r²SCAN run on ordered Hf0.75Zr0.25VGe (I4mm) finished: density of states within about 0.4 eV of the Fermi level = 0.431 states/eV per atom, highest zone-centre vibration of the computed cell = 321.1 cm⁻¹, energy of mixing from HfVGe and ZrVGe in the P4/nmm structure = 0.668 meV/atom
HSE run on AgCsC2 (P4/mmm) finished: energy of formation = 0.3 eV per atom
SOGGA run on MnFe2Al3 (P4/mmm) (remark: without LO-TO splitting) finished: top optical phonon = 363 cm⁻¹
r²SCAN run on ordered In0.5Al0.5P (P-4m2) (remark: without LO-TO splitting) finished: top optical phonon = 414 cm⁻¹
PBEsol+D4+SOC run on Cd3STe2 (Imm2), biaxial ε∥ = -3%, (001) plane finished: volume = 29 Å³ per atom
SevenNet-0 (machine-learned potential) run on GaCoCuSc (F-43m) finished: volume = 14 Å³ per atom
GGA-PBEsol run on Cd2HgZnS4 (Cm) finished: calculated band gap = 0.7 eV
HSEsol run on SrPtZnAl2 (I4mm) finished: density of states within about 0.2 eV of the Fermi level = 0.447 states/eV per atom, shear modulus (Hill average) = 32.38 GPa, Young's modulus (Hill average) = 84.76 GPa, elastic constant C11 = 104.4 GPa, elastic constant C12 = 46.12 GPa, elastic constant C13 = 63.14 GPa
r²SCAN run on Mg6Te5S (P31m) finished: energy of formation = -1.1 eV per atom
PET-MAD-S 1.6 (machine-learned potential) run on RuPtCuAl3 (Amm2) finished: lowest optical phonon at the zone centre (negative if imaginary) = 90.49 cm⁻¹
PBEsol+D3(BJ) run on SnAl3Ba2 (Pmm2), at the lattice parameters of Ba2Ga3Sn finished: density of states within about 0.2 eV of the Fermi level = 0.631 states/eV per atom
GGA-PBEsol run on SnCaNa2Br6 (R3) finished: energy of formation = -1.6 eV per atom
GGA-PBEsol run on GaInFeMn (Pmmm), biaxial ε∥ = -3%, (010) plane (remark: doubtful: it relaxed to a cell whose proportions differ from the given one's by over 8%; without LO-TO splitting) finished: top optical phonon = 263 cm⁻¹
r²SCAN run on GeSi8C (R3m), on the lattice of SnSi8C finished: lowest optical phonon at the zone centre (negative if imaginary) = 77.65 cm⁻¹
GGA-PBEsol run on SnSi11 (P3m1) finished: elastic Debye temperature = 504.8 K
HSE run on Mo2W2ZrC5 (P3m1) finished: calculated band gap = 0.0 eV
r²SCAN run on GaAgSe2O8 (C2/m) finished: mean electron mass = 0.42 electron masses
B3LYP run on Ga4NP2As (Pmm2), at the lattice parameters of Al4NP2As finished: calculated band gap = 1.5 eV
r²SCAN run on Ga5AlN3P3 (Cm) (remark: doubtful: it includes the strain energy of another functional's geometry) finished: energy of mixing from Al2NP and Ga2NP in the R3m structure = 18.05 meV/atom
HSE run on InPd3Mg3 (R-3m) finished: calculated band gap = 0.0 eV
LDA (VWN) run on LiNa2Sb (P63/mmc) finished: calculated smallest direct gap = 0.652 eV
GLLB-SC run on NaTe (P63/mmc) finished: calculated smallest direct gap = 0.882 eV
HSE run on VGeP (I4mm) finished: calculated band gap = 0.0 eV
r²SCAN run on TaTi3 (Cmcm) finished: energy of formation = 0.1 eV per atom
PET-MAD-S 1.6 (machine-learned potential) run on ordered BaSe0.2S0.6Te0.2 (Cm) finished: lowest optical phonon at the zone centre (negative if imaginary) = 57.03 cm⁻¹
r²SCAN run on GaAl5P5As (Cm), at 3 GPa finished: static permittivity = 10
PET-OMat-S (machine-learned potential) run on CuLiS (F-43m) (remark: without LO-TO splitting) finished: top optical phonon = 366 cm⁻¹
HSE run on TiAg2BeSe4 (I-42m), at the lattice parameters of BeAg2TiS4 finished: calculated band gap = 1.6 eV
GGA-PBEsol run on Zn5MgSSe5 (Pm) finished: lowest optical phonon at the zone centre (negative if imaginary) = 46.59 cm⁻¹, mean electronic relative permittivity = 6.729, long-wavelength refractive index (mean over directions) = 2.594
optB88-vdW run on BiAlSe2 (C2/c), at the lattice parameters of AlBiS2 finished: density of states within about 0.4 eV of the Fermi level = 0.119 states/eV per atom
MVS run on CsAlSeS (Ama2) (remark: doubtful) finished: hole mass (harmonic mean over directions) = 2.960 m_e
LAK run on RuLaNaH6 (F-43m) finished: hole mass (harmonic mean over directions) = 3.373 m_e